compound & symmetry & case & functional & remark & result \\
\hline
Hf$_2$Zr$_3$Se$_7$Te$_3$ & Cm & 2D sheet, 2-layer & r2SCAN+D3(BJ) & - & mean distance to the closest neighbouring atom 2.712 angstrom; thickness between the outermost atoms 10.11 angstrom; average interlayer spacing 6.441 angstrom \\
NbPt$_4$Pd$_2$ & - & slab model of the (110) surface, slab thickness of about 11 Å, indexed in the ordered cell, Pd atoms nearest the surface replaced with Au & PBEsol & - & mean distance to the closest neighbouring atom 2.668 angstrom; thickness between the outermost atoms 9.785 angstrom; distance from a substituent to the closest unsubstituted atom of the slab 2.744 angstrom \\
Pt & Fm-3m & (311) surface, 3.5 Å film & r²SCAN & - & mean distance to the closest neighbouring atom 2.647 angstrom; film thickness (nucleus to nucleus) 2.150 angstrom; shortest interatomic contact 2.645 angstrom \\
SrCuSb & P6$_3$/mmc & (11-20) surface plane, 8.9 Å thin film & r²SCAN & - & mean distance to the closest neighbouring atom 2.747 angstrom; film thickness (nucleus to nucleus) 6.927 angstrom; shortest interatomic contact 2.487 angstrom \\
HfRuFeGa & F-43m & (110) surface plane, 4.3 Å thin film & r²SCAN & - & mean distance to the closest neighbouring atom 2.533 angstrom; film thickness (nucleus to nucleus) 2.566 angstrom; shortest interatomic contact 2.519 angstrom \\
TiMo3 & Cmmm & (010) surface, 11.2 Å film & r²SCAN & - & mean distance to the closest neighbouring atom 2.683 angstrom; film thickness (nucleus to nucleus) 9.109 angstrom; shortest interatomic contact 2.648 angstrom \\
Zr$_2$ZnC & - & slab model of the (001) surface, slab thickness of about 9 Å, indexed in the ordered cell, Zn atoms nearest the surface replaced with Li & PBEsol & - & mean distance to the closest neighbouring atom 2.370 angstrom; thickness between the outermost atoms 7.726 angstrom; distance from a substituent to the closest unsubstituted atom of the slab 3.006 angstrom \\
FeCoPdNi & P4mm & (110) surface, 7.2 Å film & PBEsol & - & mean distance to the closest neighbouring atom 2.417 angstrom; film thickness (nucleus to nucleus) 5.758 angstrom; shortest interatomic contact 2.319 angstrom \\
Sc$_5$SiTe$_4$ & I4/m & (100) surface plane, 4.5 Å thin film & r²SCAN & - & mean distance to the closest neighbouring atom 2.761 angstrom; film thickness (nucleus to nucleus) 4.199 angstrom; shortest interatomic contact 2.663 angstrom \\
CaLa$_2$ZrO$_6$ & R-3 & (11-20) surface plane, 6.0 Å thin film & HSE06 & - & mean distance to the closest neighbouring atom 2.119 angstrom; film thickness (nucleus to nucleus) 5.127 angstrom; shortest interatomic contact 1.946 angstrom \\
Nb2WMo & P4/mmm & (110) surface, 6.8 Å film & r²SCAN & - & mean distance to the closest neighbouring atom 2.754 angstrom; film thickness (nucleus to nucleus) 4.513 angstrom; shortest interatomic contact 2.729 angstrom \\
BiAs$_3$Se$_6$ & P2$_1$/m & (010) surface plane, 3.8 Å thin film & PBEsol & - & mean distance to the closest neighbouring atom 2.441 angstrom; film thickness (nucleus to nucleus) 2.750 angstrom; shortest interatomic contact 2.385 angstrom \\
BaNiCu$_2$ & R-3m & (11-20) surface plane, 4.2 Å thin film & r²SCAN & - & mean distance to the closest neighbouring atom 2.500 angstrom; film thickness (nucleus to nucleus) 2.368 angstrom; shortest interatomic contact 2.302 angstrom \\
MgRh$_3$In$_2$ & P-3m1 & (10-10) surface plane, 7.7 Å thin film & r²SCAN & - & mean distance to the closest neighbouring atom 2.668 angstrom; film thickness (nucleus to nucleus) 6.500 angstrom; shortest interatomic contact 2.610 angstrom \\
CaTaIr & P4/nmm & (101) surface plane, 3.7 Å thin film & r²SCAN & - & mean distance to the closest neighbouring atom 2.588 angstrom; film thickness (nucleus to nucleus) 2.785 angstrom; shortest interatomic contact 2.349 angstrom \\
AgSbSe3 & C2/m & (100) surface, 13.6 Å film & r²SCAN & - & mean distance to the closest neighbouring atom 2.632 angstrom; film thickness (nucleus to nucleus) 11.98 angstrom; shortest interatomic contact 2.295 angstrom \\
CaNi$_4$Ge$_6$ & I-42m & (001) surface plane, 13.1 Å thin film & r²SCAN & - & mean distance to the closest neighbouring atom 2.370 angstrom; film thickness (nucleus to nucleus) 12.41 angstrom; shortest interatomic contact 2.230 angstrom \\
Ti3Ru2Sn3 & P-62m & (10-10) surface, 6.3 Å film & r²SCAN & - & mean distance to the closest neighbouring atom 2.576 angstrom; film thickness (nucleus to nucleus) 4.687 angstrom; shortest interatomic contact 2.439 angstrom \\
Mn5Fe2Ni3 & Cmmm & (110) surface, 9.3 Å film & PBEsol & doubtful & mean distance to the closest neighbouring atom 2.360 angstrom; film thickness (nucleus to nucleus) 8.764 angstrom; shortest interatomic contact 2.175 angstrom \\
PdAu$_4$Ag$_3$ & I4/mmm & (100) surface plane, 10.1 Å thin film & r²SCAN & - & mean distance to the closest neighbouring atom 2.848 angstrom; film thickness (nucleus to nucleus) 8.281 angstrom; shortest interatomic contact 2.810 angstrom \\
C40 chromium disilicide & - & (0001) surface plane, 12.6 Å thin film & r²SCAN & - & mean distance to the closest neighbouring atom 2.404 angstrom; film thickness (nucleus to nucleus) 10.61 angstrom; shortest interatomic contact 2.333 angstrom \\
HfZr3CN3 & P4mm & (110) surface, 9.1 Å film & r²SCAN & - & mean distance to the closest neighbouring atom 2.192 angstrom; film thickness (nucleus to nucleus) 7.123 angstrom; shortest interatomic contact 2.080 angstrom \\
V$_9$Mo$_2$ & C2/m & (110) surface plane, 4.0 Å thin film & r²SCAN & - & mean distance to the closest neighbouring atom 2.310 angstrom; film thickness (nucleus to nucleus) 2.886 angstrom; shortest interatomic contact 2.229 angstrom \\
VCoAs & - & slab model of the (110) surface, slab thickness of about 8 Å, indexed in the ordered cell, Co atoms nearest the surface replaced with Fe & PBEsol & - & mean distance to the closest neighbouring atom 2.260 angstrom; thickness between the outermost atoms 6.070 angstrom; distance from a substituent to the closest unsubstituted atom of the slab 2.115 angstrom \\